First-principles data

transition-state theory on optB88-vdW//r²SCAN+rVV10 gives the reaction C2H3O2* + H2 → AcOH + H* at a full inhibitor layer of acetic acid (bound by AcOH → C2H3O2* + ½ H2; 7.6 per nm²) on clean Ru(0001) (1.57 nm² cell, gas at 10 Pa) (remark: r2SCAN+rVV10 missed its lab check on layers' densities and losses) a log10 of the reverse rate constant in s⁻¹ (250 °C) of 8.2, a Arrhenius activation energy of desorption of the gaseous product (250 °C) of 0.73 eV, a log10 of the rate constant of desorption of the gaseous product in s⁻¹ (250 °C) of 12.2 and a log10 of the reaction probability per collision (250 °C) of -18.1.